1. Y3Zr4O12F (R3): HSE06 calculated direct band gap 6.10 eV, calculated electronic band gap Eg with SOC included 5.92 eV, density 5.76 g cm⁻³, E_hull (compound itself excluded from the hull) 11 meV/atom
2. Na5TlCo2Hf2V6O24 (C2/c): HSE06 calculated direct band gap 3.05 eV
3. TaNi13Pd2Al4 (C2/m), neutral Al monovacancy (V_Al): r2SCAN ΔM_tot per vacancy 1.96 μB
4. NaCu3Ti4O12 (Im-3), (100) surface, slab: large: RPBE adsorption energy of atomic oxygen at the GGA-RPBE level 2.56 eV, energy of adsorption of OOH (GGA-RPBE) 3.86 eV, RPBE-calculated ΔE_ads(O) − ΔE_ads(OOH) -1.30 eV
5. As2S3 (Pmn21): r2SCAN+rVV10 closest approach in energy of the next band to the lowest conduction band in the vicinity of the CBM 0.24 eV, m*e along the lightest axis 0.68 m0, electron effective mass in the heaviest direction 1.31 m0, absolute CBM offset between spin channels 0.00 eV, CB to CB+1 separation ΔE at the CBM k-point 0.44 eV, minimum splitting between the top two valence bands near the VBM 0.00 eV
6. Ag3F2 (P63/mmc), (10-10) surface: the study of adsorption in HSE06+D4 (starting from r2SCAN+rVV10's structures) H adsorption energy (HSE06+D4) -0.46 eV
7. LiAlSiTe2Se2 (C2): r2SCAN+rVV10 ΔHf -0.70 eV/atom
8. Cu14MgO16 (P-1): r2SCAN+U+rVV10 ΔHf -0.86 eV/atom
9. BaPbTe2 (Fd-3m): r2SCAN shear modulus of elasticity 20 GPa, tensile modulus 50 GPa
10. AlNbN2 (P63/mmc): HSEsol ΔHf -1.47 eV/atom
11. (11-20) CaAu3Cd2 surface (P63/mmc): r2SCAN specific surface energy 0.79 J m⁻²
12. YSc12Zr6Pt45 (R3m): r2SCAN volume 16.4 Å³/atom